hybrid DFT (HSE06) gives Mg2Zn2SeTe3 (space group P-4m2) (remark: without LO-TO splitting) a highest optical phonon frequency at Γ of 310 cm^-1.
SevenNet-l3i5 (machine-learned potential) predicts that tetragonal AgCa3Sn2 (space group No. 123) has an isotropic shear modulus μ (Hill approximation) of 10.51 GPa, a VRH-averaged elastic modulus E of 28.78 GPa, an elastic tensor component C11 of 47.19 GPa, an elastic tensor component C12 of 27.97 GPa, an elastic tensor component C13 of 34.35 GPa and an elastic tensor component C33 of 43.45 GPa.
DFT (PBEsol) gives RbClF2 (space group C2/m) (on the lattice of CsClF2) a minimum optical phonon frequency ω_min at the Γ point (imaginary modes negative) of 40.14 cm^-1, a one-third of the trace of the high-frequency dielectric tensor of 1.973 and a directionally averaged long-wavelength refractive index of 1.405.
r²SCAN+rVV10 predicts that trigonal HfS8Ti2Zr (space group No. 156) has a lattice parameter along the a axis of 3.542 Å, a lattice constant c of 23.17 Å, a crystal density of 4.103 g/cm3 and a ⟨dNN⟩ of 2.491 Å.